Ba3Sc2O7 (I4/mmm), neutral Ba vacancy (12-fold site), 24-atom cell, from the pure elements by SCAN+rVV10 (remark: doubtful: it includes the strain energy of another functional's geometry) → energy of formation 10.7 eV
AgGa4Al3 (P-1), neutral Ga vacancy (12-fold site), 32-atom cell, from the pure elements by rVV10 (remark: doubtful: it includes the strain energy of another functional's geometry) → energy of formation -0.2 eV
As1 S2 Sc4 Si1 (P2/m), neutral vacant As site, pure-element reservoirs, 32-atom supercell by r2SCAN meta-GGA → energy of formation 3.6 eV
Hf2 N3 Zr2 (P-1), neutral vacant N site (next to 3 Hf and 3 Zr), pure-element reservoirs, 28-atom supercell by r2SCAN+SOC (remark: doubtful: it includes the strain energy of another functional's geometry) → energy of formation 3.8 eV
Al5 Rh1 Zr1 (P4/mmm), neutral antisite Rh on the Zr sublattice, pure-element reservoirs, 28-atom supercell by HSE06 hybrid DFT (remark: doubtful: it includes the strain energy of another functional's geometry) → energy of formation 0.8 eV
InSb2O4Br (P4/mmm), neutral H interstitial, 32-atom cell, from the pure elements by SevenNet-0 (machine-learned potential) → energy of formation 0.4 eV
Cd2HgS2Se (I-4m2), neutral Hg-on-Cd antisite, 30-atom cell, from the pure elements by HSE06 hybrid DFT (remark: doubtful: it includes the strain energy of another functional's geometry) → energy of formation 1.0 eV
Al3 As2 In1 P2 (Amm2), neutral vacant Al site (site 1 of 2), pure-element reservoirs, 32-atom supercell by PET-OMat-S (machine-learned potential) → energy of formation 3.1 eV
Na2HgSe2 (I4/mmm), neutral Hg vacancy, 25-atom cell, from the pure elements by DFT (PBEsol) → energy of formation 2.6 eV
LuScZrO5 (Cmc21), neutral Lu vacancy, 32-atom cell, from the pure elements by SevenNet-0 (machine-learned potential) → energy of formation 12.1 eV
Ni1 Pd3 Si4 (Pm), neutral vacant Pd site (site 3 of 3), pure-element reservoirs, 32-atom supercell by PET-OMat-S (machine-learned potential) → energy of formation 1.9 eV
Ta2 V1 W3 (P4/mmm), neutral vacant W site (14-fold site), pure-element reservoirs, 24-atom supercell by HSE06 hybrid DFT (remark: doubtful: it includes the strain energy of another functional's geometry) → energy of formation 3.9 eV
iron platinum (FePt) (Pmma), neutral vacant Pt site, iron-rich, 32 atoms/cell by r2SCAN+rVV10 (remark: doubtful: it includes the strain energy of another functional's geometry) → energy of formation 1.8 eV
C4 Nb1 Si3 (Pm), neutral antisite C on the Si sublattice (site 1 of 6), pure-element reservoirs, 32-atom supercell by PET-MAD-S 1.6 (machine-learned potential) → energy of formation 4.9 eV
F3 K1 O1 Te1 (P2_1), neutral vacant F site (site 1 of 3), pure-element reservoirs, 24-atom supercell by DFT-LDA (remark: doubtful: it includes the strain energy of another functional's geometry) → energy of formation 4.7 eV
C7 Si6 Sn1 (R3), neutral C self-interstitial, pure-element reservoirs, 28-atom supercell by WC (remark: doubtful: it includes the strain energy of another functional's geometry) → energy of formation 5.6 eV